First-principles data

compound & symmetry & method & single-crystal elastic constant C33 [GPa] & single-crystal elastic constant C44 [GPa] & Poisson's ratio from the Hill-averaged bulk and shear moduli & isotropic aggregate VP [km/s] & S-wave velocity of the polycrystalline material [km/s] & elastic-constant Debye temperature TD [K] \\
\hline
K5AuO2Se & P4/mmm & DFT-PBEsol & 71.86 & 7.74 & 0.298 & 3.598 & 1.930 & 211.7 \\